First-principles data

When U2N2Se (No. 164) is calculated with r2SCAN meta-GGA, the permittivity at 633 nm (ε1) is 5.4 and the permittivity at 633 nm (ε2) is 6.7.
We ran r2SCAN meta-GGA on Ca7Ag2Au2 intermetallic (No. 44) and found that its permittivity at 633 nm (ε1) is -12 and its permittivity at 633 nm (ε2) is 8.2.
We ran r2SCAN meta-GGA on BaZn2SnSi (I4mm) and found that its permittivity at 633 nm (ε1) is 7.3 and its permittivity at 633 nm (ε2) is 23.
We ran r2SCAN meta-GGA on rock-salt SnAs (No. 225) and found that its permittivity at 633 nm (ε1) is -21 and its permittivity at 633 nm (ε2) is 57.
When niobium rhodium silicide (Nb2Rh5Si) (No. 55) is calculated with r2SCAN meta-GGA, the permittivity at 633 nm (ε1) is 18 and the permittivity at 633 nm (ε2) is 29.
When Nb3Mo2Pd intermetallic (No. 123) is calculated with r2SCAN meta-GGA, the permittivity at 633 nm (ε1) is -7.4 and the permittivity at 633 nm (ε2) is 38.
We ran r2SCAN meta-GGA on Mg6AuZn (I4/mmm) and found that its permittivity at 633 nm (ε1) is -30 and its permittivity at 633 nm (ε2) is 14.
We ran r2SCAN meta-GGA on lithium barium palladium germanide (LiBaPd2Ge2) (No. 164) and found that its permittivity at 633 nm (ε1) is -0.36 and its permittivity at 633 nm (ε2) is 16.
We ran r2SCAN meta-GGA on Ba3Mg4In2 intermetallic (No. 12) and found that its permittivity at 633 nm (ε1) is -4.6 and its permittivity at 633 nm (ε2) is 11.
When Pd7SnSb2As2 (No. 139) is calculated with r2SCAN meta-GGA, the permittivity at 633 nm (ε1) is -14 and the permittivity at 633 nm (ε2) is 24.
When Au2Zn intermetallic (No. 63) is calculated with r2SCAN meta-GGA, the permittivity at 633 nm (ε1) is -16 and the permittivity at 633 nm (ε2) is 8.6.
When BaNiIrP2 (I-4m2) is calculated with r2SCAN meta-GGA, the permittivity at 633 nm (ε1) is -0.96 and the permittivity at 633 nm (ε2) is 6.4.
We ran r2SCAN meta-GGA on Ca5Ag4Zn intermetallic (No. 123) and found that its permittivity at 633 nm (ε1) is -8.7 and its permittivity at 633 nm (ε2) is 7.5.
We ran r2SCAN meta-GGA on Sc3Pt5 intermetallic (No. 65) and found that its permittivity at 633 nm (ε1) is -1.6 and its permittivity at 633 nm (ε2) is 20.
When YCu2In intermetallic (No. 194) is calculated with r2SCAN meta-GGA, the permittivity at 633 nm (ε1) is 3.0 and the permittivity at 633 nm (ε2) is 9.4.
We ran r2SCAN meta-GGA on palladium tin selenide (PdSnSe2) (No. 31) and found that its permittivity at 633 nm (ε1) is 7.4 and its permittivity at 633 nm (ε2) is 19.
When ScNbRu2 intermetallic (No. 123) is calculated with r2SCAN meta-GGA, the permittivity at 633 nm (ε1) is 18 and the permittivity at 633 nm (ε2) is 31.
When Ru2FeSi (P4/mmm) is calculated with r2SCAN meta-GGA, the permittivity at 633 nm (ε1) is 12 and the permittivity at 633 nm (ε2) is 27.
When La3Ru2Sn3 intermetallic (No. 12) is calculated with r2SCAN meta-GGA, the permittivity at 633 nm (ε1) is 2.3 and the permittivity at 633 nm (ε2) is 21.
We ran r²SCAN+U on copper nickel oxide (Cu3NiO6) (No. 65) and found that its permittivity at 633 nm (ε1) is 0.84 and its permittivity at 633 nm (ε2) is 14.
When ordered CaIn0.25Ga0.75 (No. 25) is calculated with r2SCAN meta-GGA, the permittivity at 633 nm (ε1) is -5.8 and the permittivity at 633 nm (ε2) is 17.
When Ba3Pd4Bi2As2 (P-3m1) is calculated with r²SCAN+rVV10, the permittivity at 633 nm (ε1) is 1.6 and the permittivity at 633 nm (ε2) is 9.6.
When barium silicide (Ba2Si3) (No. 63) is calculated with r2SCAN meta-GGA, the permittivity at 633 nm (ε1) is 4.0 and the permittivity at 633 nm (ε2) is 5.2.
When titanium tin selenide (TiSnSe4) (No. 10) is calculated with r²SCAN+rVV10, the permittivity at 633 nm (ε1) is 4.2 and the permittivity at 633 nm (ε2) is 10.